{"formula": "Os2USi2", "sg": "#12", "case": "V_Si (q = 0), 30-atom host supercell, chemical potentials taken from the elemental phases", "xc": "r2SCAN meta-GGA", "remark": "doubtful: it includes the strain energy of another functional's geometry", "ΔE_f [eV]": 4.83}
{"formula": "RuBaPF", "sg": "#129", "case": "(101) slab, d_slab = 11.2 Å", "xc": "r2SCAN meta-GGA", "γ_surf [J m-2]": 1.01}
{"formula": "stannite HgCu2SiTe4", "case": "Se_Te, substitution level 1/16", "xc": "r2SCAN meta-GGA", "unit-cell parameter a [Å]": 6.134, "c-axis length [Å]": 11.76, "average distance from the impurity site to the 4 nearest atoms [Å]": 2.510, "relative variation of the volume per atom [%]": -1.263}
{"formula": "Ca3SiO4Br2", "sg": "#2", "case": "(110) slab, d_slab = 8.8 Å", "xc": "PBEsol+D3", "remark": "doubtful: it includes the strain energy of another functional's geometry", "γ_surf [J m-2]": 0.91}
{"formula": "TaSn2S6", "sg": "C2/m", "case": "sheet, 2 layers", "xc": "DFT-LDA", "calculated energy gap [eV]": 0.00}
{"formula": "Sn2Ge4SeTe5", "sg": "#6", "case": "Sn_i (q = 0), 48-atom host supercell, chemical potentials taken from the elemental phases", "xc": "HSE06 hybrid DFT", "remark": "doubtful: it includes the strain energy of another functional's geometry", "ΔE_f [eV]": 1.06}
{"formula": "V2NbS6", "sg": "#162", "xc": "rVV10", "electronic DOS in a window of about ±0.4 eV centered on the Fermi energy [states/eV per atom]": 0.658, "spin polarization ratio near the Fermi energy [%]": 26.39, "ω_max(Γ) of the simulation cell [cm-1]": 378.0, "largest single-site spin moment (m_max) [Bohr magnetons]": 0.786}
{"formula": "Cu4Hf3Si2", "sg": "#189", "case": "Ni_Cu (12-fold site), substitution level 1/12", "xc": "vdW-DF2", "remark": "doubtful: it includes the strain energy of another functional's geometry", "energy of substitution [eV]": -0.58}